DFT results

* low-density a-InGaZnO4 model with ρ = 5.24 g·cm⁻³, O atom (bonded to 3 In; 2.15 Å from the defect) at interstitial H (charge +1; as a hydroxyl; nearest metals Zn at 2.5 Å, Zn at 2.6 Å, Zn at 2.6 Å, In at 2.7 Å and In at 3.2 Å): LAK on r2SCAN geometries (remark: such values missed their lab check; a learned potential made the glass; includes a lasting rearrangement of the glass) quadrupole coupling C_Q of ¹⁷O 3.37 MHz